DFT results

With r2SCAN molecular dynamics, we obtain for one impact of a neutral 25 eV Br atom on bare monoclinic HfO2(-111) (incident along the normal, aimed at a point 0.1 Å from the highest Hf atom, on a line that passes 1.69 Å from O at the top and 0.10 Å from Hf 0.9 Å below the top, slab at 0 K, depths below the host's highest atom, negative above it) (remark: the total energy wasn't well conserved; one trajectory, not a mean) a lattice kinetic energy of the slab at time 551.4 fs of 5.81 eV.
With r2SCAN molecular dynamics, we obtain for one impact of a neutral 50 eV Ne atom on bare Si(100), with buckled dimers (p(2×2)) (incident along the normal, on a line that passes 1.79 Å from Si at the top and 0.84 Å from Si 1.4 Å below the top, slab at 0 K, depths below the host's highest atom, negative above it) (remark: one trajectory, not a mean) a lattice kinetic energy of the slab at time 0.6 fs of 0.00 eV, a lattice kinetic energy of the slab at time 3.6 fs of 0.00 eV, a lattice kinetic energy of the slab at time 6.6 fs of 0.00 eV, a lattice kinetic energy of the slab at time 9.6 fs of 0.03 eV, a lattice kinetic energy of the slab at time 12.6 fs of 0.16 eV and a lattice kinetic energy of the slab at time 15.8 fs of 0.85 eV.